DFT-r2SCAN gives rhombohedral BiNa₂O₆Ta (space group R3) a ΔHf of -2.04 eV atom⁻¹.